Computed values

At the harmonic transition-state theory on RPBE//rev-vdW-DF2 level, the surface reaction TiCl(ads) + H(ads) → Ti(ads) + HCl(ads) on Ti₅Si₃(0001), Si/Ti-terminated (remark: the program warned about an electronic state; the path's real top is probably higher; probably too high; only an estimate, as no saddle converged) shows a common logarithm of the rate constant of the forward reaction in s⁻¹ per site, at 200 °C and unit coverages of -19.3, a common logarithm of the rate constant of the forward reaction in s⁻¹ per site, at 300 °C and unit coverages of -13.3, a common logarithm of the rate constant of the forward reaction in s⁻¹ per site, at 400 °C and unit coverages of -9.1 and a log10 of the reverse rate coefficient in s⁻¹ per surface site at 300 °C, for unit coverages of the reacting species of 13.1.

At the rev-vdW-DF2 with HSE06 band edges level, interstitial potassium (Kᵢ) in orthorhombic antimony(III) sulfide (with the pure elements as reservoirs) (remark: a lower state may be missing; not converged with the cell's size; not checked against measurements) shows a defect formation energy at mid-gap of -0.86 eV and a favored charge state for the Fermi level at the gap center of 1 e.

At the LAK on r²SCAN geometries level, a Ga atom (neighbours O at 1.81, 1.85, 1.86 and 1.91 Å; nearest metal Zn at 2.77 Å; 4.57 Å from the defect) at an O vacancy holding one H (charge 0; as H on metal; the missing O was bonded to 2 Ga and 1 Zn; nearest metals Ga at 1.7 Å, Ga at 2.0 Å, Zn at 2.1 Å, Zn at 2.5 Å and Zn at 3.4 Å) in amorphous Ga-Zn oxide (Ga:Zn = 1:2) (remark: a learned potential made the glass; this form is never the stable one in HSE06) shows a s-projected atomic spin population (PAW sphere) of 0.002 electrons, an α minus β p-electron population in the atom's PAW sphere of 0.002 electrons and a spin-up minus spin-down d occupation in the atom's PAW sphere of 0.001 electrons.

According to r²SCAN, interstitial manganese (Mnᵢ) in cubic nickel disilicide (space group Fm3̄m, no. 225) has a Bader charge on Mn of 0.24 e, an atomic magnetic moment of manganese of 1.63 μB, a relaxation volume of 5.2 Å3, a shortest Mn-Si interatomic distance of 2.41 Å and a shortest Mn-Ni interatomic distance of 2.74 Å.

According to r²SCAN on HSE06 geometries, a chlorine–lanthanum defect pair (Cl_O–La_Zr) in monoclinic zirconium oxide (space group P2₁/c, no. 14) (charge -1, spin 1/2, on the O site with 3 Zr at a mean 2.09 Å, about C1 symmetry, nucleus: Zr with 6 O at 2.05 to 2.30 Å and 1 Cl at 2.49 Å, with the most spin) has a local spin population from Voronoi analysis of 0.360 electrons.

At the rev-vdW-DF2 level, N adatom on Ir(111) precovered with 7.8 Cl atoms per nm² (1.03 nm² cell) (remark: the layer rearranges into a higher form than its reference, and a lower one may exist; the search may have missed a lower arrangement of the layer) shows a Bader net charge Q_ads of -0.68 e, a change in surface work function after adsorption of 0.03 eV and a highest adsorbate normal-mode frequency (harmonic approximation) of 572 cm⁻¹.

According to RPBE//r²SCAN+rVV10, the reaction N-H* + N-B(NH2)2* → (N)2B(NH2)* + NH3 (condensation; following N-H* + BCl3 → N-BCl2* + HCl and then N-BCl2* + NH3 → N-BCl(NH2)* + HCl and then N-BCl(NH2)* + NH3 → N-B(NH2)2* + HCl; the grafted B is bonded to one NH of the surface) on (0001) surface of β-Si₃N₄ covered with NH₂ (6.0 nm⁻²) and NH (6.0 nm⁻²) (1.50 nm² cell) (remark: not checked against measurements) has a reaction energy to the separated products of 0.90 eV and an energy change to the adsorbed products, before desorption of 1.68 eV.

At the harmonic transition-state theory on r²SCAN+rVV10//rev-vdW-DF2 level, the reaction Ru(cod)(CO)3* → Ru(cod)(CO)2* + CO* on Ru(0001) precovered with 7.5 O per nm² (1.59 nm² cell, cod: 1,5-cyclooctadiene) (remark: the same calculation in rev-vdW-DF2 missed its lab check on clean surfaces' barriers; a ligand is bound by another atom than usual; the barrier may be far too high, as the path may not begin at the reactant's lowest pose; may be too fast, as any rise to the separated fragments isn't counted) shows a decadic logarithm of the forward rate coefficient in s⁻¹ at 200 °C of 7.4, a decadic logarithm of the forward rate coefficient in s⁻¹ at 300 °C of 8.4 and a decadic logarithm of the forward rate coefficient in s⁻¹ at 400 °C of 9.2.